Relaxed structures from a DFT study of H2 adsorbed on Ir(211) precovered with 14.6 F per nm²

They can include metastable forms and reference structures, such as a clean host or a free molecule. Learned potentials proposed many of the starting structures, and made any amorphous part.

A slab (F16H2Ir72), relaxed in rev-vdW-DF2 with the first 36 atoms held:
90
Lattice="10.5678 0 0 -2.1136 10.3543 0 0 0 25" pbc="T T F"
Ir 9.511 0.863 6
Ir 7.397 2.589 6
Ir 5.284 4.314 6
Ir 3.17 6.04 6
Ir 1.057 7.766 6
Ir -1.057 9.492 6
Ir 3.523 0 6.788
Ir 1.409 1.726 6.788
Ir -0.705 3.451 6.788
Ir 7.75 5.177 6.788
Ir 5.636 6.903 6.788
Ir 3.523 8.629 6.788
Ir 5.988 0.863 7.575
Ir 3.875 2.589 7.575
Ir 1.761 4.314 7.575
Ir -0.352 6.04 7.575
Ir 8.102 7.766 7.575
Ir 5.988 9.492 7.575
Ir 0 0 8.363
Ir 8.454 1.726 8.363
Ir 6.341 3.451 8.363
Ir 4.227 5.177 8.363
Ir 2.114 6.903 8.363
Ir 0 8.629 8.363
Ir 2.466 0.863 9.151
Ir 0.352 2.589 9.151
Ir 8.806 4.314 9.151
Ir 6.693 6.04 9.151
Ir 4.579 7.766 9.151
Ir 2.466 9.492 9.151
Ir 7.045 0 9.938
Ir 4.932 1.726 9.938
Ir 2.818 3.451 9.938
Ir 0.705 5.177 9.938
Ir -1.409 6.903 9.938
Ir 7.045 8.629 9.938
Ir 9.493 0.847 10.724
Ir 7.377 2.568 10.728
Ir 5.269 4.293 10.729
Ir 3.156 6.015 10.728
Ir 1.057 7.743 10.706
Ir -1.079 9.483 10.704
Ir 1.407 1.701 11.481
Ir 9.848 3.446 11.474
Ir 7.736 5.164 11.507
Ir 5.63 6.895 11.498
Ir 3.509 8.617 11.505
Ir 1.389 10.324 11.505
Ir 5.974 0.854 12.339
Ir 3.867 2.575 12.343
Ir 1.779 4.31 12.332
Ir -0.349 6.043 12.325
Ir 8.107 7.765 12.319
Ir 5.981 9.506 12.339
Ir 0.033 0.033 13.031
Ir 8.489 1.784 13.042
Ir 6.376 3.491 13.046
Ir 2.142 6.948 13.043
Ir -0.021 8.607 13.026
Ir 4.284 5.226 13.052
Ir 2.466 0.839 13.8
Ir 0.356 2.587 13.844
Ir 8.841 4.34 13.787
Ir 6.721 6.074 13.792
Ir 4.596 7.79 13.795
Ir 2.436 9.492 13.806
Ir 4.836 1.608 14.614
Ir 2.734 3.33 14.616
Ir 0.649 5.099 14.595
Ir -1.375 6.947 14.592
Ir 6.998 8.557 14.598
Ir 4.823 10.258 14.62
F 8.233 1.464 15.116
F 6.123 3.172 15.093
F 4.016 4.878 15.095
F 1.954 6.6 15.102
F 8.189 10.172 15.127
H 0.312 1.878 15.456
H -0.34 2.47 15.46
F 2.08 0.383 15.646
F 6.444 5.673 15.647
F 4.266 7.351 15.632
F 2.015 9.036 15.626
F 8.554 3.943 15.664
F 5.857 0.695 16.223
F 3.744 2.423 16.22
F 1.581 4.131 16.225
F -0.385 6.105 16.183
F 8.175 7.764 16.188
F 5.888 9.338 16.193

A slab (F16H2Ir72), relaxed in rev-vdW-DF2 with the first 36 atoms held:
90
Lattice="10.5678 0 0 -2.1136 10.3543 0 0 0 25" pbc="T T F"
Ir 9.511 0.863 6
Ir 7.397 2.589 6
Ir 5.284 4.314 6
Ir 3.17 6.04 6
Ir 1.057 7.766 6
Ir -1.057 9.492 6
Ir 3.523 0 6.788
Ir 1.409 1.726 6.788
Ir -0.705 3.451 6.788
Ir 7.75 5.177 6.788
Ir 5.636 6.903 6.788
Ir 3.523 8.629 6.788
Ir 5.988 0.863 7.575
Ir 3.875 2.589 7.575
Ir 1.761 4.314 7.575
Ir -0.352 6.04 7.575
Ir 8.102 7.766 7.575
Ir 5.988 9.492 7.575
Ir 0 0 8.363
Ir 8.454 1.726 8.363
Ir 6.341 3.451 8.363
Ir 4.227 5.177 8.363
Ir 2.114 6.903 8.363
Ir 0 8.629 8.363
Ir 2.466 0.863 9.151
Ir 0.352 2.589 9.151
Ir 8.806 4.314 9.151
Ir 6.693 6.04 9.151
Ir 4.579 7.766 9.151
Ir 2.466 9.492 9.151
Ir 7.045 0 9.938
Ir 4.932 1.726 9.938
Ir 2.818 3.451 9.938
Ir 0.705 5.177 9.938
Ir -1.409 6.903 9.938
Ir 7.045 8.629 9.938
Ir 9.489 0.845 10.732
Ir 7.382 2.57 10.729
Ir 5.271 4.289 10.732
Ir 3.172 6.016 10.703
Ir 1.05 7.757 10.682
Ir -1.08 9.489 10.703
Ir 1.402 1.709 11.505
Ir 9.856 3.443 11.505
Ir 7.743 5.168 11.505
Ir 5.621 6.892 11.505
Ir 3.501 8.606 11.504
Ir 1.391 10.328 11.504
Ir 5.97 0.84 12.346
Ir 1.772 4.309 12.3
Ir -0.347 6.047 12.33
Ir 8.095 7.775 12.301
Ir 3.889 2.568 12.354
Ir 5.966 9.501 12.354
Ir 2.094 6.882 13.007
Ir -0.017 8.606 13.007
Ir 0.035 0.049 13.051
Ir 8.491 1.788 13.052
Ir 6.394 3.5 13.054
Ir 4.268 5.221 13.051
Ir 2.474 0.83 13.804
Ir 0.385 2.626 13.791
Ir 8.845 4.361 13.795
Ir 6.723 6.079 13.791
Ir 4.545 7.767 13.804
Ir 2.423 9.44 13.808
Ir 4.835 1.569 14.63
Ir 2.737 3.366 14.605
Ir 0.811 5.216 14.581
Ir -1.392 7.015 14.581
Ir 6.977 8.532 14.605
Ir 4.797 10.228 14.63
F 8.2 1.455 15.083
F 6.126 3.148 15.089
F 4.055 4.875 15.106
F 8.191 10.126 15.106
F 2.108 0.337 15.624
F 0.031 2.251 15.638
F 6.427 5.657 15.637
F 4.135 7.31 15.624
F 1.973 8.888 15.597
F 8.62 4.085 15.681
F 0.161 6.669 15.918
F 5.817 0.654 16.241
F 3.714 2.432 16.192
F 1.616 4.356 16.229
F 8.172 7.633 16.228
F 5.866 9.3 16.191
H 8.761 1.811 17.74
H 8.332 1.451 18.242

A slab (F16H2Ir72), relaxed in rev-vdW-DF2 with the first 36 atoms held:
90
Lattice="10.5678 0 0 -2.1136 10.3543 0 0 0 25" pbc="T T F"
Ir 9.511 0.863 6
Ir 7.397 2.589 6
Ir 5.284 4.314 6
Ir 3.17 6.04 6
Ir 1.057 7.766 6
Ir -1.057 9.492 6
Ir 3.523 0 6.788
Ir 1.409 1.726 6.788
Ir -0.705 3.451 6.788
Ir 7.75 5.177 6.788
Ir 5.636 6.903 6.788
Ir 3.523 8.629 6.788
Ir 5.988 0.863 7.575
Ir 3.875 2.589 7.575
Ir 1.761 4.314 7.575
Ir -0.352 6.04 7.575
Ir 8.102 7.766 7.575
Ir 5.988 9.492 7.575
Ir 0 0 8.363
Ir 8.454 1.726 8.363
Ir 6.341 3.451 8.363
Ir 4.227 5.177 8.363
Ir 2.114 6.903 8.363
Ir 0 8.629 8.363
Ir 2.466 0.863 9.151
Ir 0.352 2.589 9.151
Ir 8.806 4.314 9.151
Ir 6.693 6.04 9.151
Ir 4.579 7.766 9.151
Ir 2.466 9.492 9.151
Ir 7.045 0 9.938
Ir 4.932 1.726 9.938
Ir 2.818 3.451 9.938
Ir 0.705 5.177 9.938
Ir -1.409 6.903 9.938
Ir 7.045 8.629 9.938
Ir 9.511 0.843 10.699
Ir 7.374 2.582 10.705
Ir 5.263 4.296 10.73
Ir 3.152 6.02 10.727
Ir 1.042 7.745 10.728
Ir -1.074 9.466 10.731
Ir 1.404 1.703 11.481
Ir 9.834 3.424 11.478
Ir 7.738 5.164 11.508
Ir 5.633 6.893 11.499
Ir 3.509 8.614 11.504
Ir 1.402 10.346 11.499
Ir 5.993 0.861 12.318
Ir 3.864 2.608 12.346
Ir 1.747 4.306 12.332
Ir -0.356 6.02 12.339
Ir 8.118 7.763 12.346
Ir 5.985 9.495 12.316
Ir 0.022 0.042 13.034
Ir 8.434 1.702 13.018
Ir 6.38 3.488 13.042
Ir 2.147 6.945 13.045
Ir 4.267 5.239 13.052
Ir 0.049 8.68 13.054
Ir 2.476 0.894 13.795
Ir 8.819 4.279 13.801
Ir 6.717 6.064 13.802
Ir 4.605 7.794 13.788
Ir 2.485 9.526 13.791
Ir 0.312 2.571 13.852
Ir 7.078 0.04 14.583
Ir 4.886 1.643 14.597
Ir 2.692 3.366 14.621
Ir 0.616 5.06 14.602
Ir 9.091 6.76 14.623
Ir 6.973 8.58 14.6
F 6.108 3.229 15.099
F 3.977 4.916 15.095
F 1.885 6.623 15.093
F -0.217 8.343 15.094
F 8.239 10.139 15.14
H -0.435 2.415 15.435
H 0.282 1.887 15.464
F 8.526 3.677 15.642
F 6.361 5.647 15.639
F 4.272 7.431 15.64
F 2.195 9.126 15.644
F 2.113 0.483 15.65
F 6.048 0.841 16.186
F 3.783 2.446 16.18
F -0.5 5.868 16.231
F 7.983 7.66 16.177
F 5.936 9.539 16.196
F 1.592 4.104 16.253

A slab (F16H2Ir72), relaxed in rev-vdW-DF2 with the first 36 atoms held:
90
Lattice="10.5678 0 0 -2.1136 10.3543 0 0 0 25" pbc="T T F"
Ir 9.511 0.863 6
Ir 7.397 2.589 6
Ir 5.284 4.314 6
Ir 3.17 6.04 6
Ir 1.057 7.766 6
Ir -1.057 9.492 6
Ir 3.523 0 6.788
Ir 1.409 1.726 6.788
Ir -0.705 3.451 6.788
Ir 7.75 5.177 6.788
Ir 5.636 6.903 6.788
Ir 3.523 8.629 6.788
Ir 5.988 0.863 7.575
Ir 3.875 2.589 7.575
Ir 1.761 4.314 7.575
Ir -0.352 6.04 7.575
Ir 8.102 7.766 7.575
Ir 5.988 9.492 7.575
Ir 0 0 8.363
Ir 8.454 1.726 8.363
Ir 6.341 3.451 8.363
Ir 4.227 5.177 8.363
Ir 2.114 6.903 8.363
Ir 0 8.629 8.363
Ir 2.466 0.863 9.151
Ir 0.352 2.589 9.151
Ir 8.806 4.314 9.151
Ir 6.693 6.04 9.151
Ir 4.579 7.766 9.151
Ir 2.466 9.492 9.151
Ir 7.045 0 9.938
Ir 4.932 1.726 9.938
Ir 2.818 3.451 9.938
Ir 0.705 5.177 9.938
Ir -1.409 6.903 9.938
Ir 7.045 8.629 9.938
Ir 9.496 0.844 10.729
Ir 7.384 2.563 10.732
Ir 5.286 4.291 10.703
Ir 3.163 6.031 10.682
Ir 1.033 7.763 10.703
Ir -1.079 9.473 10.732
Ir 1.402 1.717 11.505
Ir 9.856 3.443 11.505
Ir 7.735 5.166 11.505
Ir 5.614 6.88 11.504
Ir 3.505 8.602 11.504
Ir 1.402 10.337 11.505
Ir 3.885 2.584 12.301
Ir 1.767 4.321 12.33
Ir -0.359 6.049 12.301
Ir 5.97 9.469 12.347
Ir 6.002 0.843 12.354
Ir 8.08 7.775 12.354
Ir 4.208 5.156 13.007
Ir 2.097 6.88 13.007
Ir 0.037 0.062 13.052
Ir 8.507 1.774 13.054
Ir 6.382 3.495 13.051
Ir 0.035 8.678 13.051
Ir 2.499 0.9 13.791
Ir 0.391 2.635 13.795
Ir 8.836 4.354 13.791
Ir 6.659 6.041 13.804
Ir 4.537 7.714 13.808
Ir 2.474 9.459 13.804
Ir 4.851 1.64 14.605
Ir 2.924 3.491 14.581
Ir 0.722 5.289 14.581
Ir 9.091 6.806 14.605
Ir 6.911 8.503 14.63
Ir 4.836 10.199 14.63
F 8.241 1.422 15.089
F 6.168 3.149 15.107
F -0.262 8.4 15.107
F 8.201 10.084 15.084
F 2.145 0.526 15.639
F 8.541 3.932 15.638
F 6.249 5.585 15.624
F 4.087 7.163 15.597
F 2.109 8.966 15.625
F 0.167 2.361 15.681
F 2.275 4.943 15.919
F 5.828 0.707 16.192
F 3.73 2.63 16.228
F -0.283 5.908 16.227
F 7.98 7.575 16.191
F 5.817 9.283 16.241
H 0.18 0.204 17.747
H 8.221 10.163 18.235

A slab (F16H2Ir72), relaxed in rev-vdW-DF2 with the first 36 atoms held:
90
Lattice="10.5678 0 0 -2.1136 10.3543 0 0 0 25" pbc="T T F"
Ir 9.511 0.863 6
Ir 7.397 2.589 6
Ir 5.284 4.314 6
Ir 3.17 6.04 6
Ir 1.057 7.766 6
Ir -1.057 9.492 6
Ir 3.523 0 6.788
Ir 1.409 1.726 6.788
Ir -0.705 3.451 6.788
Ir 7.75 5.177 6.788
Ir 5.636 6.903 6.788
Ir 3.523 8.629 6.788
Ir 5.988 0.863 7.575
Ir 3.875 2.589 7.575
Ir 1.761 4.314 7.575
Ir -0.352 6.04 7.575
Ir 8.102 7.766 7.575
Ir 5.988 9.492 7.575
Ir 0 0 8.363
Ir 8.454 1.726 8.363
Ir 6.341 3.451 8.363
Ir 4.227 5.177 8.363
Ir 2.114 6.903 8.363
Ir 0 8.629 8.363
Ir 2.466 0.863 9.151
Ir 0.352 2.589 9.151
Ir 8.806 4.314 9.151
Ir 6.693 6.04 9.151
Ir 4.579 7.766 9.151
Ir 2.466 9.492 9.151
Ir 7.045 0 9.938
Ir 4.932 1.726 9.938
Ir 2.818 3.451 9.938
Ir 0.705 5.177 9.938
Ir -1.409 6.903 9.938
Ir 7.045 8.629 9.938
Ir 9.498 0.851 10.718
Ir 7.38 2.569 10.722
Ir 5.274 4.297 10.725
Ir 3.153 6.021 10.729
Ir 1.041 7.745 10.728
Ir -1.073 9.468 10.729
Ir 1.397 1.702 11.477
Ir 9.839 3.436 11.48
Ir 7.73 5.16 11.508
Ir 5.628 6.88 11.502
Ir 3.51 8.616 11.499
Ir 1.4 10.338 11.501
Ir 5.984 0.856 12.307
Ir 3.844 2.597 12.279
Ir 1.756 4.321 12.336
Ir -0.353 6.031 12.327
Ir 8.11 7.761 12.347
Ir 6.001 9.466 12.276
Ir 0.026 0.04 13.035
Ir 8.476 1.752 13.042
Ir 4.264 5.216 13.045
Ir 2.147 6.951 13.042
Ir 0.037 8.672 13.043
Ir 6.37 3.479 13.057
Ir 2.492 0.888 13.793
Ir 8.823 4.319 13.798
Ir 6.711 6.059 13.806
Ir 4.592 7.8 13.792
Ir 2.497 9.534 13.81
Ir 0.352 2.587 13.851
Ir 4.889 1.638 14.566
Ir 2.752 3.337 14.609
Ir 0.617 5.085 14.607
Ir 9.102 6.785 14.616
Ir 6.937 8.558 14.608
Ir 4.856 10.296 14.564
F 6.156 3.127 15.148
F 4.008 4.889 15.101
F 1.89 6.637 15.095
F -0.213 8.369 15.094
F 8.196 10.125 15.126
F 8.208 1.454 15.174
H 0.346 1.874 15.459
H -0.34 2.431 15.459
F 2.087 0.494 15.649
F 6.364 5.622 15.64
F 4.239 7.356 15.624
F 8.532 3.867 15.662
F 2.186 9.159 15.677
F 3.851 2.346 16.199
F 1.628 4.125 16.22
F -0.461 5.912 16.233
F 7.994 7.653 16.179
F 5.749 9.405 16.203

A slab (F16H2Ir72), relaxed in rev-vdW-DF2 with the first 36 atoms held:
90
Lattice="10.5678 0 0 -2.1136 10.3543 0 0 0 25" pbc="T T F"
Ir 9.511 0.863 6
Ir 7.397 2.589 6
Ir 5.284 4.314 6
Ir 3.17 6.04 6
Ir 1.057 7.766 6
Ir -1.057 9.492 6
Ir 3.523 0 6.788
Ir 1.409 1.726 6.788
Ir -0.705 3.451 6.788
Ir 7.75 5.177 6.788
Ir 5.636 6.903 6.788
Ir 3.523 8.629 6.788
Ir 5.988 0.863 7.575
Ir 3.875 2.589 7.575
Ir 1.761 4.314 7.575
Ir -0.352 6.04 7.575
Ir 8.102 7.766 7.575
Ir 5.988 9.492 7.575
Ir 0 0 8.363
Ir 8.454 1.726 8.363
Ir 6.341 3.451 8.363
Ir 4.227 5.177 8.363
Ir 2.114 6.903 8.363
Ir 0 8.629 8.363
Ir 2.466 0.863 9.151
Ir 0.352 2.589 9.151
Ir 8.806 4.314 9.151
Ir 6.693 6.04 9.151
Ir 4.579 7.766 9.151
Ir 2.466 9.492 9.151
Ir 7.045 0 9.938
Ir 4.932 1.726 9.938
Ir 2.818 3.451 9.938
Ir 0.705 5.177 9.938
Ir -1.409 6.903 9.938
Ir 7.045 8.629 9.938
Ir 9.496 0.844 10.729
Ir 7.384 2.563 10.732
Ir 5.286 4.291 10.703
Ir 3.163 6.031 10.682
Ir 1.033 7.763 10.703
Ir -1.079 9.473 10.732
Ir 1.402 1.717 11.505
Ir 9.857 3.443 11.505
Ir 7.735 5.167 11.504
Ir 5.614 6.881 11.504
Ir 3.505 8.603 11.504
Ir 1.402 10.338 11.505
Ir 3.885 2.584 12.301
Ir 1.767 4.321 12.33
Ir -0.359 6.049 12.301
Ir 5.97 9.469 12.346
Ir 6.003 0.843 12.354
Ir 8.08 7.776 12.354
Ir 6.382 3.496 13.049
Ir 4.208 5.156 13.007
Ir 2.097 6.88 13.008
Ir 0.037 0.062 13.054
Ir 8.507 1.774 13.054
Ir 0.035 8.678 13.051
Ir 2.499 0.9 13.791
Ir 0.39 2.636 13.795
Ir 8.836 4.354 13.791
Ir 6.659 6.042 13.804
Ir 4.538 7.714 13.808
Ir 2.474 9.458 13.804
Ir 4.85 1.64 14.606
Ir 2.925 3.491 14.581
Ir 0.722 5.289 14.581
Ir 9.091 6.807 14.605
Ir 6.912 8.503 14.629
Ir 4.836 10.199 14.629
F 8.238 1.424 15.089
F 6.169 3.15 15.101
F -0.261 8.399 15.106
F 8.2 10.083 15.089
F 2.144 0.526 15.638
F 8.541 3.933 15.638
F 6.25 5.584 15.625
F 4.089 7.163 15.597
F 2.109 8.965 15.624
F 0.166 2.361 15.681
F 2.275 4.944 15.918
F 5.827 0.704 16.191
F 3.73 2.631 16.227
F -0.282 5.907 16.228
F 7.981 7.576 16.192
F 5.819 9.284 16.241
H 6.731 3.516 17.784
H 6.369 3.08 18.277

A slab (F16H2Ir72), relaxed in rev-vdW-DF2 with the first 36 atoms held:
90
Lattice="10.5678 0 0 -2.1136 10.3543 0 0 0 25" pbc="T T F"
Ir 9.511 0.863 6
Ir 7.397 2.589 6
Ir 5.284 4.314 6
Ir 3.17 6.04 6
Ir 1.057 7.766 6
Ir -1.057 9.492 6
Ir 3.523 0 6.788
Ir 1.409 1.726 6.788
Ir -0.705 3.451 6.788
Ir 7.75 5.177 6.788
Ir 5.636 6.903 6.788
Ir 3.523 8.629 6.788
Ir 5.988 0.863 7.575
Ir 3.875 2.589 7.575
Ir 1.761 4.314 7.575
Ir -0.352 6.04 7.575
Ir 8.102 7.766 7.575
Ir 5.988 9.492 7.575
Ir 0 0 8.363
Ir 8.454 1.726 8.363
Ir 6.341 3.451 8.363
Ir 4.227 5.177 8.363
Ir 2.114 6.903 8.363
Ir 0 8.629 8.363
Ir 2.466 0.863 9.151
Ir 0.352 2.589 9.151
Ir 8.806 4.314 9.151
Ir 6.693 6.04 9.151
Ir 4.579 7.766 9.151
Ir 2.466 9.492 9.151
Ir 7.045 0 9.938
Ir 4.932 1.726 9.938
Ir 2.818 3.451 9.938
Ir 0.705 5.177 9.938
Ir -1.409 6.903 9.938
Ir 7.045 8.629 9.938
Ir 9.491 0.861 10.699
Ir 7.377 2.569 10.731
Ir 5.266 4.297 10.729
Ir 3.155 6.019 10.728
Ir 1.044 7.744 10.73
Ir -1.058 9.469 10.705
Ir 1.389 1.694 11.478
Ir 9.842 3.445 11.48
Ir 7.743 5.172 11.499
Ir 5.626 6.889 11.504
Ir 3.514 8.626 11.499
Ir 1.4 10.342 11.508
Ir 5.983 0.88 12.345
Ir 3.857 2.583 12.34
Ir 1.757 4.302 12.332
Ir -0.33 6.036 12.345
Ir 8.101 7.774 12.319
Ir 5.994 9.493 12.316
Ir 8.492 1.759 13.034
Ir 4.263 5.222 13.047
Ir 0.029 8.677 13.043
Ir 8.437 10.335 13.019
Ir 6.383 3.514 13.054
Ir 2.168 6.957 13.052
Ir 2.43 0.872 13.802
Ir 8.836 4.335 13.795
Ir 6.725 6.07 13.791
Ir 4.603 7.801 13.788
Ir 2.485 9.524 13.802
Ir 0.345 2.55 13.852
Ir 4.809 1.634 14.623
Ir 2.722 3.346 14.603
Ir 0.646 5.043 14.62
Ir 9.091 6.846 14.596
Ir 7.079 8.674 14.584
Ir 4.899 10.28 14.6
F 8.289 1.476 15.14
F 6.106 3.185 15.095
F 4.002 4.901 15.095
F 1.91 6.609 15.095
F -0.166 8.358 15.099
H 0.346 1.788 15.438
H -0.323 2.373 15.465
F 1.896 0.465 15.643
F 8.505 3.898 15.65
F 6.393 5.708 15.645
F 4.315 7.403 15.641
F 2.149 9.092 15.64
F 5.91 0.73 16.179
F 3.738 2.413 16.23
F -0.472 5.925 16.181
F 8.075 7.829 16.185
F 6.045 9.454 16.196
F 1.59 4.113 16.252

A slab (F16H2Ir72), relaxed in rev-vdW-DF2 with the first 36 atoms held:
90
Lattice="10.5678 0 0 -2.1136 10.3543 0 0 0 25" pbc="T T F"
Ir 9.511 0.863 6
Ir 7.397 2.589 6
Ir 5.284 4.314 6
Ir 3.17 6.04 6
Ir 1.057 7.766 6
Ir -1.057 9.492 6
Ir 3.523 0 6.788
Ir 1.409 1.726 6.788
Ir -0.705 3.451 6.788
Ir 7.75 5.177 6.788
Ir 5.636 6.903 6.788
Ir 3.523 8.629 6.788
Ir 5.988 0.863 7.575
Ir 3.875 2.589 7.575
Ir 1.761 4.314 7.575
Ir -0.352 6.04 7.575
Ir 8.102 7.766 7.575
Ir 5.988 9.492 7.575
Ir 0 0 8.363
Ir 8.454 1.726 8.363
Ir 6.341 3.451 8.363
Ir 4.227 5.177 8.363
Ir 2.114 6.903 8.363
Ir 0 8.629 8.363
Ir 2.466 0.863 9.151
Ir 0.352 2.589 9.151
Ir 8.806 4.314 9.151
Ir 6.693 6.04 9.151
Ir 4.579 7.766 9.151
Ir 2.466 9.492 9.151
Ir 7.045 0 9.938
Ir 4.932 1.726 9.938
Ir 2.818 3.451 9.938
Ir 0.705 5.177 9.938
Ir -1.409 6.903 9.938
Ir 7.045 8.629 9.938
Ir 9.491 0.847 10.723
Ir 7.373 2.57 10.729
Ir 5.27 4.292 10.732
Ir 3.151 6.009 10.732
Ir 1.055 7.744 10.709
Ir -1.077 9.481 10.705
Ir 1.412 1.697 11.473
Ir 9.843 3.451 11.47
Ir 7.734 5.166 11.51
Ir 5.629 6.899 11.499
Ir 3.514 8.617 11.506
Ir 1.391 10.322 11.507
Ir 5.97 0.855 12.34
Ir 1.794 4.327 12.331
Ir -0.346 6.041 12.335
Ir 8.108 7.761 12.316
Ir 5.982 9.508 12.339
Ir 3.865 2.578 12.352
Ir 0.034 0.039 13.041
Ir 6.375 3.489 13.05
Ir 2.147 6.954 13.045
Ir -0.023 8.608 13.028
Ir 8.497 1.789 13.054
Ir 4.29 5.229 13.054
Ir 0.364 2.592 13.736
Ir 2.457 0.831 13.805
Ir 8.838 4.33 13.793
Ir 6.72 6.081 13.798
Ir 4.602 7.798 13.799
Ir 2.439 9.488 13.81
Ir 4.829 1.606 14.617
Ir 2.684 3.296 14.621
Ir 0.631 5.047 14.598
Ir -1.38 6.951 14.593
Ir 7.02 8.575 14.596
Ir 4.832 10.273 14.62
F 8.253 1.477 15.115
F 6.109 3.178 15.093
F 3.985 4.864 15.078
F 1.948 6.57 15.085
F 8.178 10.237 15.12
F 2.093 0.343 15.637
F 4.266 7.351 15.63
F 2.03 9.023 15.628
F 8.525 3.957 15.657
F 6.435 5.687 15.652
F 5.858 0.704 16.223
F 3.726 2.418 16.212
F 1.554 4.096 16.233
F -0.381 6.089 16.165
F 8.195 7.784 16.191
F 5.895 9.342 16.185
H 0.047 1.628 17.815
H 10.04 2.114 17.822

A slab (F16H2Ir72), relaxed in rev-vdW-DF2 with the first 36 atoms held:
90
Lattice="10.5678 0 0 -2.1136 10.3543 0 0 0 25" pbc="T T F"
Ir 9.511 0.863 6
Ir 7.397 2.589 6
Ir 5.284 4.314 6
Ir 3.17 6.04 6
Ir 1.057 7.766 6
Ir -1.057 9.492 6
Ir 3.523 0 6.788
Ir 1.409 1.726 6.788
Ir -0.705 3.451 6.788
Ir 7.75 5.177 6.788
Ir 5.636 6.903 6.788
Ir 3.523 8.629 6.788
Ir 5.988 0.863 7.575
Ir 3.875 2.589 7.575
Ir 1.761 4.314 7.575
Ir -0.352 6.04 7.575
Ir 8.102 7.766 7.575
Ir 5.988 9.492 7.575
Ir 0 0 8.363
Ir 8.454 1.726 8.363
Ir 6.341 3.451 8.363
Ir 4.227 5.177 8.363
Ir 2.114 6.903 8.363
Ir 0 8.629 8.363
Ir 2.466 0.863 9.151
Ir 0.352 2.589 9.151
Ir 8.806 4.314 9.151
Ir 6.693 6.04 9.151
Ir 4.579 7.766 9.151
Ir 2.466 9.492 9.151
Ir 7.045 0 9.938
Ir 4.932 1.726 9.938
Ir 2.818 3.451 9.938
Ir 0.705 5.177 9.938
Ir -1.409 6.903 9.938
Ir 7.045 8.629 9.938
Ir 9.494 0.844 10.73
Ir 7.377 2.562 10.729
Ir 5.269 4.289 10.731
Ir 3.172 6.012 10.706
Ir 1.036 7.758 10.698
Ir -1.081 9.469 10.735
Ir 1.399 1.717 11.499
Ir 9.851 3.441 11.503
Ir 7.742 5.174 11.499
Ir 5.63 6.887 11.509
Ir 3.509 8.593 11.466
Ir 1.382 10.349 11.474
Ir 5.999 0.871 12.332
Ir 1.759 4.316 12.318
Ir -0.348 6.038 12.319
Ir 8.09 7.782 12.349
Ir 5.966 9.487 12.341
Ir 3.895 2.581 12.353
Ir 8.492 1.772 13.046
Ir 4.252 5.224 13.041
Ir 2.094 6.89 13.029
Ir 0.037 0.057 13.057
Ir 6.394 3.51 13.051
Ir 0.039 8.66 13.051
Ir 2.465 9.457 13.738
Ir 2.486 0.867 13.796
Ir 0.376 2.614 13.793
Ir 8.826 4.351 13.786
Ir 6.715 6.071 13.808
Ir 4.521 7.768 13.796
Ir 4.851 1.538 14.618
Ir 2.737 3.385 14.599
Ir 0.744 5.22 14.585
Ir 9.147 6.841 14.6
Ir 6.903 8.539 14.623
Ir 4.797 10.213 14.601
F 8.202 1.431 15.078
F 6.122 3.128 15.077
F 4.061 4.892 15.095
F -0.063 8.352 15.143
F 8.202 10.087 15.097
F 2.136 0.443 15.64
F 0.036 2.26 15.647
F 8.524 3.949 15.633
F 6.377 5.643 15.647
F 3.985 7.371 15.62
F 5.793 0.627 16.249
F 3.751 2.453 16.166
F 1.747 4.374 16.189
F -0.315 5.978 16.194
F 8.023 7.645 16.163
F 5.835 9.313 16.231
H 2.137 7.767 17.599
H 1.468 7.503 17.825
